Simulation summary

- RuSi in Pm-3m, dissolved Ir, rich limits set by the pure elements or spontaneous vacancies, ignoring other compounds: PBEsol on r²SCAN geometries (remark: the same calculation in r2SCAN missed its lab check; this route is in doubt) activation energy for Ru-vacancy-mediated diffusion at equilibrium under Ru-rich conditions, referenced to the most stable site 5.39 eV, equilibrium E_a for Si-vacancy-assisted diffusion from the ground-state site, Ru-rich 3.93 eV, equilibrium E_a for Ru-vacancy-assisted diffusion from the ground-state site, Si-rich 4.47 eV, activation energy for Si-vacancy-mediated diffusion at equilibrium under Si-rich conditions, referenced to the most stable site 6.69 eV